Computed values

[PBEsol] magnesium metaphosphate in C2/m (remark: doubtful): direction-averaged hole mass m_h (harmonic mean) = 1.900 m0